{"formula": "layered LiNbO₂(0001) deposited on tetragonal KAlF₄(102)", "xc": "r2SCAN+rVV10", "work of separation [J m⁻²]": 0.662, "shortest distance across the interface [angstrom]": 1.83, "interface dipole (ID) [eV]": -0.101}
{"formula": "cubic LaRu₂(110) deposited on fcc Au(111)", "xc": "r2SCAN+rVV10", "work of separation [J m⁻²]": 2.87, "shortest distance across the interface [angstrom]": 2.72, "V_CPD [eV]": -2.55}
{"formula": "tetragonal PdHg(111) deposited on cubic TaN(100)", "xc": "r2SCAN+rVV10", "work of separation [J m⁻²]": 1.86, "shortest distance across the interface [angstrom]": 2.26, "V_CPD [eV]": 1.45}
{"formula": "I41/amd BaCu2O2(001) on P4/nmm AgLaOS(001)", "xc": "r2SCAN+rVV10", "work of separation [J m⁻²]": 1.81, "shortest distance across the interface [angstrom]": 2.12, "interface dipole (ID) [eV]": -1.48}
{"formula": "monoclinic SrBi₂O₄(100) deposited on tetragonal CuGaS₂(110)", "xc": "r2SCAN+rVV10", "work of separation [J m⁻²]": 0.443, "shortest distance across the interface [angstrom]": 1.89, "interface dipole (ID) [eV]": -2.52}
{"formula": "bcc W(110) deposited on cubic FeCo(110)", "xc": "r2SCAN+rVV10", "work of separation [J m⁻²]": 5.49, "shortest distance across the interface [angstrom]": 2.54, "V_CPD [eV]": -0.229}
{"formula": "tetragonal Sn(110) deposited on tetragonal BaNb₇O₉(001)", "xc": "r2SCAN+rVV10", "work of separation [J m⁻²]": 0.975, "shortest distance across the interface [angstrom]": 2.89, "V_CPD [eV]": 1.56}
{"formula": "orthorhombic As₂O₅(101) deposited on monoclinic Te₂O₅(101̄)", "xc": "r2SCAN+rVV10", "work of separation [J m⁻²]": 0.562, "shortest distance across the interface [angstrom]": 1.80, "interface dipole (ID) [eV]": 0.383}
{"formula": "ferroelectric orthorhombic ZrO₂(110) deposited on cubic GeTe(110)", "xc": "r2SCAN+rVV10", "work of separation [J m⁻²]": 0.771, "shortest distance across the interface [angstrom]": 1.89, "interface dipole (ID) [eV]": -1.61}
{"formula": "δ-NbN(100) deposited on post-perovskite CaPtO₃(011)", "xc": "r2SCAN+rVV10", "remark": "this method failed a lab check: work of separation", "work of separation [J m⁻²]": 3.20}
{"formula": "Pmn21 Ag3AsS4(010) on R-3m Sb2Te3(0001)", "xc": "r2SCAN+rVV10", "work of separation [J m⁻²]": 0.301, "shortest distance across the interface [angstrom]": 3.38, "interface dipole (ID) [eV]": 0.355}
{"formula": "P63/mmc Zr3Al3C5(0001) on Fm-3m Co(111)", "xc": "r2SCAN+rVV10", "work of separation [J m⁻²]": 3.52, "shortest distance across the interface [angstrom]": 2.40, "V_CPD [eV]": -1.96}
{"formula": "W(110) on top of LiCl(001) (rock salt type)", "xc": "r2SCAN+rVV10", "remark": "this method failed a lab check: a work of adhesion's change between two substrates", "work of separation [J m⁻²]": 0.460, "effective work of adhesion min(W_sep, 2γ_metal) [J m⁻²]": 0.464, "contact angle (CA) [°]": 152}
{"formula": "Fm-3m ErAs(100) on Fm-3m HoAs(100)", "xc": "r2SCAN+rVV10", "work of separation [J m⁻²]": 1.90, "shortest distance across the interface [angstrom]": 2.87, "V_CPD [eV]": 0.0585}
{"formula": "hexagonal WS₂(0001) deposited on orthorhombic AlGaN₂(100) [wurtzite (11-20)]", "xc": "r2SCAN+rVV10", "work of separation [J m⁻²]": 0.368, "shortest distance across the interface [angstrom]": 3.03, "interface dipole (ID) [eV]": -0.229}
{"formula": "body-centered tetragonal In(101) deposited on monoclinic Ir₄Si₅(001), lattice match 2", "xc": "r2SCAN+rVV10", "work of separation [J m⁻²]": 2.09, "shortest distance across the interface [angstrom]": 2.77, "V_CPD [eV]": -0.783}
{"formula": "tetragonal SrNb₄O₆(001) deposited on tetragonal NbPd₃(001)", "xc": "r2SCAN+rVV10", "work of separation [J m⁻²]": 1.97, "shortest distance across the interface [angstrom]": 2.13, "V_CPD [eV]": -1.43}
{"formula": "cubic ZnS(110) deposited on trigonal BaSb₂O₆(101̄1)", "xc": "r2SCAN+rVV10", "work of separation [J m⁻²]": 0.734, "shortest distance across the interface [angstrom]": 1.99, "interface dipole (ID) [eV]": 0.809}
{"formula": "monoclinic ScAl₃N₄(010) [wurtzite (11-20)] deposited on cubic SiGe(110)", "xc": "r2SCAN+rVV10", "work of separation [J m⁻²]": 2.16, "shortest distance across the interface [angstrom]": 1.75, "interface dipole (ID) [eV]": -1.98}
{"formula": "bcc Na(100) deposited on hexagonal LaCu₂(101̄1)", "xc": "r2SCAN+rVV10", "work of separation [J m⁻²]": 0.875, "shortest distance across the interface [angstrom]": 2.79, "V_CPD [eV]": -0.507}
{"formula": "P-4m2 InGaSb2(100) [zincblende (110)] on Pnma LaScO3(100)", "xc": "r2SCAN+rVV10", "work of separation [J m⁻²]": 0.618, "shortest distance across the interface [angstrom]": 1.91, "interface dipole (ID) [eV]": 1.12}
{"formula": "fcc Al(100) deposited on cubic KMgF₃(100)", "xc": "r2SCAN+rVV10", "remark": "this method failed a lab check: work of separation", "work of separation [J m⁻²]": 0.364}
{"formula": "hexagonal Zr₅Al₃C(101̄0) deposited on cubic SrTiO₃(100)", "xc": "r2SCAN+rVV10", "remark": "this method failed a lab check: work of separation", "work of separation [J m⁻²]": 2.14}
{"formula": "rhombohedral BaTiO₃(112̄0) deposited on rhombohedral NaInS₂(101̄4)", "xc": "r2SCAN+rVV10", "work of separation [J m⁻²]": 0.673, "shortest distance across the interface [angstrom]": 2.20, "interface dipole (ID) [eV]": -0.695}
{"formula": "cubic LaTe(100) deposited on fcc Cu(100)", "xc": "r2SCAN+rVV10", "work of separation [J m⁻²]": 1.64, "shortest distance across the interface [angstrom]": 2.68, "V_CPD [eV]": -1.70}
{"formula": "rhombohedral SbI₃(0001) deposited on trigonal BaMg₂Bi₂(0001)", "xc": "r2SCAN+rVV10", "work of separation [J m⁻²]": 0.303, "shortest distance across the interface [angstrom]": 3.00, "interface dipole (ID) [eV]": 0.0220}
{"formula": "sodalite-type Ca₄Al₆O₁₃(100) deposited on cubic InAs(100)", "xc": "r2SCAN+rVV10", "work of separation [J m⁻²]": 0.767, "shortest distance across the interface [angstrom]": 2.16, "interface dipole (ID) [eV]": 0.00994}
{"formula": "wurtzite-derived Zn₂PN₃(100) deposited on hexagonal ZnO(101̄0)", "xc": "r2SCAN+rVV10", "work of separation [J m⁻²]": 1.42, "shortest distance across the interface [angstrom]": 1.98, "interface dipole (ID) [eV]": -0.602}
{"formula": "cubic YSe(100) deposited on cubic SrO(100)", "xc": "r2SCAN+rVV10", "remark": "this method failed a lab check: work of separation", "work of separation [J m⁻²]": 0.595}
{"formula": "cubic NdSe(100) deposited on orthorhombic BaPbO₃(100)", "xc": "r2SCAN+rVV10", "remark": "this method failed a lab check: work of separation", "work of separation [J m⁻²]": 3.84}
{"formula": "Pm-3m ZrIr3(100) on F-43m YNiSb(100)", "xc": "r2SCAN+rVV10", "remark": "this method failed a lab check: work of separation", "work of separation [J m⁻²]": 3.62}
{"formula": "cubic BeSe(100) deposited on rhombohedral BaTiF₆(101̄0)", "xc": "r2SCAN+rVV10", "work of separation [J m⁻²]": 0.592, "shortest distance across the interface [angstrom]": 1.57, "interface dipole (ID) [eV]": 1.31}